Simulation summary

| compound | symmetry | system | theory | remark | classical barrier for hole capture at charge state -1 (configuration-coordinate diagram) [eV] |
|---|---|---|---|---|---|
| monoclinic hafnium(IV) oxide | P21/c, monoclinic | hafnium-site osmium, spin magnetic moments of 2 and 1 μB in charge states 0 and -1, respectively | hybrid DFT (HSE06) | the host also self-traps holes; from an extrapolated curve; such barriers missed their lab check, and real ones can be far lower | 2.35 |